Computed values

Task: estimate the r2SCAN meta-GGA result for K$_{4}$CuF$_{6}$ [I4/mmm].
Answer: enthalpy of formation -2.67 eV atom⁻¹

Q: What does r2SCAN+D4 give for S3O4Br6 [C2]?
A: The enthalpy of formation is -0.40 eV atom⁻¹.

Task: estimate the r2SCAN meta-GGA result for Pb$_{2}$CuF$_{6}$ [Cmce].
Answer: enthalpy of formation -2.33 eV atom⁻¹

Task: estimate the r2SCAN+rVV10 result for Cs$_{2}$NiO$_{2}$ [I4/mmm].
Answer: enthalpy of formation -1.34 eV atom⁻¹

Q: What does r2SCAN+rVV10 give for CsCrVCl$_{6}$ [P3m1]?
A: The enthalpy of formation is -1.84 eV atom⁻¹.

Task: estimate the r2SCAN+rVV10 result for Lu$_{2}$SI$_{2}$ [R$\bar{3}$m].
Answer: enthalpy of formation -1.69 eV atom⁻¹

Task: estimate the r2SCAN meta-GGA result for Pr$_{2}$Ni$_{17}$ [P6$_{3}$/mmc].
Answer: enthalpy of formation -0.12 eV atom⁻¹

Q: What does r2SCAN+rVV10 give for MoOCl$_{2}$ (molybdenum oxide dichloride) [C2/m]?
A: The enthalpy of formation is -1.57 eV atom⁻¹.
Experiment gives it a formation enthalpy of -126 kcal/mol (298 K).

Task: estimate the r2SCAN meta-GGA result for AgSbO$_{3}$ (silver metaantimonate) [Im$\bar{3}$].
Answer: enthalpy of formation -1.05 eV atom⁻¹

Q: What does r2SCAN+rVV10 give for Li3RuO4 [P2/c]?
A: The enthalpy of formation is -1.84 eV atom⁻¹.

Q: What does GGA-PBE give for Li$_{2}$HfF$_{6}$ (lithium hexafluorohafnate) [P$\bar{3}$1m]?
A: The enthalpy of formation is -3.44 eV atom⁻¹.

Q: What does r2SCAN meta-GGA give for Al$_{3}$PSe$_{3}$ [Pc]?
A: The enthalpy of formation is -0.93 eV atom⁻¹.

Q: What does r2SCAN+rVV10 give for Ni$_{3}$Sb$_{2}$S$_{2}$ [R$\bar{3}$m]?
A: The enthalpy of formation is -0.29 eV atom⁻¹.

Q: What does r2SCAN+rVV10 give for Rb2CrSnCl6 [P-1]?
A: The enthalpy of formation is -1.75 eV atom⁻¹.

Q: What does r2SCAN meta-GGA give for VReFe$_{2}$ [F$\bar{4}$3m]?
A: The enthalpy of formation is 0.00 eV atom⁻¹.

Q: What does r2SCAN meta-GGA give for MnIr4Zn2Sn [P4/mmm]?
A: The enthalpy of formation is -0.28 eV atom⁻¹.